We ran PBE+D3(BJ) on HfSe₄Te₂TiZr (Cm, no. 8) and found that its volume is 24.6 Å³/atom.

We ran PBE on BaSSe (Cc, no. 9) and found that its density is 4.296 g/cm³, its mean distance to the nearest neighbour is 2.600 Å, its lattice constant a is 9.522 Å, its lattice constant b is 4.912 Å, its lattice constant c is 9.283 Å and its β of the conventional cell is 117.8 °.